Calculated properties

the reaction Hf(cyclo[CCHCHCHCH])(Cp)* → Hf(Cp)* + cyclo[CCHCHCHCH]* on Si-terminated HfSi(210) (axes b < c < a) was studied in RPBE//rev-vdW-DF2, where its activation energy from the adsorbed reactant equals 0.77 eV.
Within RPBE at r²SCAN's lattice, the complex formed by S incorporated on the P sublattice and H at an interstitial site in indium phosphide (InP) (trigonal C_3v center, charge q = 0) (remark: the structure may be metastable in r2SCAN) is found to have a H–In bond length at the defect (64-site supercell, single k-point) of 1.906 Å and a ⟨d(S–In)⟩ (defect S, 3 neighbors, 64-site cell, 1 k-point) of 2.593 Å.
Within r²SCAN+rVV10, an adsorbed In 4-mer on O-modified Mo(110) (2×1 adlayer, θ = 1/2, threefold-coordinated sites) (adsorbed without reacting with the surface) (remark: this method missed its lab check) is found to have a ΔE(upright or heaped − flat-lying) of 0.63 eV.
the reaction CO* → C* + O* on Co/Si-terminated CoSi(100) precovered with 3.4 CO per nm² (1.17 nm² cell) was studied in harmonic transition-state theory on r²SCAN+rVV10//rev-vdW-DF2 (remark: the same calculation in rev-vdW-DF2 missed its lab check on clean surfaces' barriers; the surface itself rearranges; the energy of spin polarization is rev-vdW-DF2's; the slab's lower magnetic state isn't used), where its common logarithm of the rate constant of the back reaction in s⁻¹ per site, at 300 °C and unit coverages equals 1.6.